Calculations on Ni2ZnAl in P4/mmm with r²SCAN yield a nearest-neighbour Ni–Al distance of 2.46 angstrom and a nearest-neighbour Ni–Zn distance of 2.49 angstrom. Calculations on Al1 Pt4 Y2 Zn3 in P-4m2 with r²SCAN yield a plasma energy ħω_p of 4.90 eV, a root-mean-square Fermi velocity of 6.07 ×10⁵ m/s, a ρλ of 12.9 ×10⁻¹⁶ Ω m², a smallest principal plasma frequency of 4.40 eV, a ħω_p (max) of 5.14 eV and a best-axis ρλ of 11.2 ×10⁻¹⁶ Ω m². With r²SCAN, we obtain for Al1 La3 Sn1 in C2/m a Fermi-level DOS projected onto La 5d orbitals (per eV per La atom) of 0.64, a Fermi-level DOS projected onto La 4f orbitals (per eV per La atom) of 0.057, a Fermi-level DOS projected onto Al 3p orbitals (per eV per Al atom) of 0.23, a Fermi-level DOS projected onto Sn 5s orbitals (per eV per Sn atom) of 0.010 and a Fermi-level DOS projected onto Sn 5p orbitals (per eV per Sn atom) of 0.21. Calculations on Ag1 Mg6 Pd10 in P-31m with r²SCAN yield an average QTAIM charge of Mg of 1.59 e, an average QTAIM charge of Pd of -0.91 e and an average QTAIM charge of Ag of -0.37 e. Calculations on H1 Pd3 Tl1 in Pm-3m with r²SCAN yield a formation energy per atom of -0.3 eV/atom. With r2SCAN+U shifted to the HSE06 gap, we obtain for Ba1 Fe1 O6 Rh1 in P312 a static refractive index n(0) of 2.65, a high-frequency dielectric constant of 7.02, a n at 589 nm of 3.00, a Δn (long-wavelength limit) of 0.359, a birefringence (λ = 589 nm) of 0.246 and a direct optical absorption onset E_onset at 1 μm⁻¹ of 1.80 eV. With r2SCAN+U, we obtain for Pb4Fe3O8Cl in P4/mmm an effective mass of electrons in the (001) plane of 2.1 m0 and an effective electron mass in the c direction of 4.2 m0. With r2SCAN+rVV10, we obtain for C12H4F4I2N2 in P-1 an average QTAIM charge of C of 0.36 e, an average QTAIM charge of H of 0.10 e, an average QTAIM charge of N of -1.28 e, an average QTAIM charge of I of 0.29 e and an average QTAIM charge of F of -0.68 e. With r²SCAN, we obtain for the Mössbauer signal from 99Ru nuclei in Ca2 Pt3 Ru1 Si4 in P-4m2 a Ru isomer shift relative to Ru metal of -0.39 mm/s, a Ru quadrupole coupling constant of 0.06 mm/s, a main component V_zz of the EFG tensor at Ru of 0.77 ×10²¹ V/m² and a Ru quadrupolar asymmetry parameter η_Q of 0.00. Calculations on Ba2 Co1 Nb1 O6 in I4/mmm with r2SCAN+U shifted to the HSE06 gap yield a n_⊥c (λ = 589 nm) of 2.36 and a refractive index for 589 nm light polarised parallel to the c-axis of 2.65. With r²SCAN, we obtain for Au6 Ge2 Sn1 in C2/m an average volume per atom of 20 Å^3/atom. Calculations on MnPdPt4As in P4/mmm with r²SCAN yield a B_0 of 200 GPa.